{"compound": "GaIn4AsSb4 (010) surface", "space_group": "#44", "system": "9.0 Å film", "method": "HISS", "electron affinity [eV]": 3.85}
{"compound": "ZnLi2Si (0001) surface", "space_group": "#194", "system": "4.1 Å film", "method": "MS-PBEl", "electron affinity [eV]": 1.63}
{"compound": "CdHg4S2Se3", "space_group": "Imm2", "system": "(100) surface, 4.3 Å film", "method": "PBEsol", "electron affinity [eV]": 4.29}
{"compound": "LiRbBr2 (100) surface", "space_group": "#71", "system": "10.7 Å film", "method": "HSE06", "electron affinity [eV]": 1.65}
{"compound": "calcium dichloride (CaCl2)", "space_group": "#136", "system": "(101) slab, 13.9 Å film", "method": "HSEsol", "electron affinity [eV]": 1.87}
{"compound": "AgRbH2Br4 (100) surface", "space_group": "#23", "system": "9.2 Å film", "method": "LDA", "electron affinity [eV]": 3.69}
{"compound": "TlCl2Br", "space_group": "Cm", "system": "sheet, 2 layers", "method": "r2SCAN+D3(BJ)", "remark": "doubtful", "electron affinity [eV]": 5.37}
{"compound": "Pb2SeTe (110) surface", "space_group": "#10", "system": "11.5 Å film", "method": "EV93", "electron affinity [eV]": 3.43}
{"compound": "MoZrSe4", "space_group": "#8", "system": "2D slab, 2 layers", "method": "HSE03", "remark": "doubtful", "electron affinity [eV]": 5.63}
{"compound": "AsP", "space_group": "#11", "system": "2D slab, 3 layers", "method": "vdW-DF2", "electron affinity [eV]": 4.44}
{"compound": "K2W2O7", "space_group": "P21/c", "system": "(010) surface, 13.7 Å film", "method": "BEEF-vdW", "electron affinity [eV]": 3.14}
{"compound": "ThNa2P2 (10-11) surface", "space_group": "#164", "system": "10.1 Å film", "method": "r2SCAN+D4+SOC", "electron affinity [eV]": 2.01}
{"compound": "LaSO (110) surface", "space_group": "#64", "system": "8.0 Å film", "method": "r²SCAN", "electron affinity [eV]": 1.61}
{"compound": "potassium lanthanum sulfide (KLaS2)", "space_group": "#166", "system": "(11-20) slab, 8.5 Å film", "method": "HSE06", "electron affinity [eV]": 1.58}
{"compound": "In4PAs3 (100) surface", "space_group": "#31", "system": "6.4 Å film", "method": "HISS", "electron affinity [eV]": 4.35}
{"compound": "Zn2HgS3 (110) surface", "space_group": "#36", "system": "7.6 Å film", "method": "r2SCAN+D4", "electron affinity [eV]": 4.04}
{"compound": "MgCdSe2", "space_group": "Cm", "system": "(010) surface, 4.3 Å film", "method": "LDA", "electron affinity [eV]": 3.73}
{"compound": "PdCaBN (100) surface", "space_group": "#129", "system": "9.3 Å film", "method": "r2SCAN+SOC", "electron affinity [eV]": 2.98}
{"compound": "YFBr2", "space_group": "#71", "system": "2D slab, 2 layers", "method": "rVV10", "electron affinity [eV]": 3.98}
{"compound": "CdK2SbH (010) surface", "space_group": "#11", "system": "4.8 Å film", "method": "mBEEF", "electron affinity [eV]": 1.47}
{"compound": "AlCd2AgO4 (100) surface", "space_group": "#121", "system": "12.6 Å film", "method": "HSE06", "electron affinity [eV]": 6.01}
{"compound": "BaCuAs", "space_group": "P213", "system": "(001) surface, 16.5 Å film", "method": "HSEsol", "electron affinity [eV]": 1.93}
{"compound": "AlInS2 (100) surface", "space_group": "#5", "system": "5.0 Å film", "method": "HSE06", "electron affinity [eV]": 2.59}
{"compound": "Sr3BaS4 (110) surface", "space_group": "#123", "system": "15.2 Å film", "method": "HISS", "electron affinity [eV]": 1.60}
{"compound": "Ga2InBAs4 (010) surface", "space_group": "#8", "system": "9.8 Å film", "method": "mBEEF", "electron affinity [eV]": 4.32}
{"compound": "aluminium niobate (AlNbO4)", "space_group": "#15", "system": "(010) slab, 5.0 Å film", "method": "r2SCAN+rVV10", "electron affinity [eV]": 3.40}
{"compound": "ScOI", "system": "Br substituting for I (2-fold site) in a sheet, 12.5% Br", "method": "HSE06", "remark": "doubtful", "electron affinity [eV]": 3.31}
{"compound": "Sb6S4Se2Te3", "system": "neutral sulfur antisite on the selenium site (3-fold site) in a sheet, 30-atom cell", "method": "GAM", "remark": "doubtful", "electron affinity [eV]": 4.11}
{"compound": "Ga3In2N3As2 (010) surface", "space_group": "#8", "system": "3.6 Å film", "method": "r2SCAN+D3(BJ)-ATM", "electron affinity [eV]": 3.47}
{"compound": "GaCd2AgSe4 (010) surface", "space_group": "#8", "system": "4.2 Å film", "method": "PBEsol+D3(BJ)", "electron affinity [eV]": 3.62}
{"compound": "strontium nitride fluoride (Sr2NF)", "system": "film, in (001) orientation,, about 13 Å thick, with H for the outermost F", "method": "HISS+SOC", "electron affinity [eV]": 1.04}
{"compound": "ScInO3 (11-20) surface", "space_group": "#194", "system": "6.9 Å film", "method": "PBEsol", "electron affinity [eV]": 3.28}